Simulation summary

Task: estimate the PBE+U result for AgGeVO5 (C2/c).
Answer: average volume per atom 12.3 Å³ per atom

Task: estimate the LDA result for Mg3ZnO4 (Cmmm).
Answer: average volume per atom 9.3 Å³ per atom